formula & system & method & remark & result \\
\hline
(0001)-oriented hexagonal La₂O₃ with a hydroxylated surface carrying 10.0 OH sites per nm² & Ta atom (in C8H24N4Ta; bonded to 4 N, and to 2 O of the surface) of the adsorbed product of the step O-H* + Ta(NMe2)5 → O-Ta(NMe2)4* + HNMe2, at a coverage of 0.83/nm² & r2SCAN+rVV10 & one of several forms of this termination; the surface is metastable, as it has a lower form; the product may have lower forms & shortest Ta–N bond length 2.05 Å; distance from Ta to its farthest bonded N neighbor 2.17 Å; smallest r(Ta–O) to a substrate atom 1.89 Å; max. Ta-O bond length (adsorbate-substrate) 2.20 Å; z coordinate relative to the highest non-hydrogen atom of the slab without adsorbate 1.7 Å \\
distorted cubic TaN(100) without adsorbates & surface Ta atom (bonded to 5 N, and to Cl and Mo of the adsorbate; 0.5 Å below the adsorbate-free surface's top heavy atom; one of 2 alike) beside reacted MoOCl4 (split into Cl4Mo (on N and Ta) and O (on Ta)), at a coverage of 0.65/nm² & r2SCAN+rVV10 & the thin slab distorts; the surface is metastable, as it has a lower form; other products may be lower & shortest Ta–N bond length 2.22 Å; distance from Ta to its farthest bonded N neighbor 2.32 Å; bond length between surface Ta and adsorbate Cl 2.40 Å; bond length between surface Ta and adsorbate Mo 2.73 Å \\
clean m-ZrO₂(1̄11) & Ta atom (in C12H29N3Ta; bonded to 3 N, and to O of the surface) of reacted Ta(NtBu)(NEt2)3 (split into C12H29N3Ta (on O and Zr) and C4H10N (on Zr)), at a coverage of 0.56/nm² & r2SCAN+rVV10 & other products may be lower & shortest Ta–N bond length 1.85 Å; distance from Ta to its farthest bonded N neighbor 1.99 Å; d(Ta–O_surf) 1.86 Å; z coordinate relative to the highest non-hydrogen atom of the slab without adsorbate 1.9 Å \\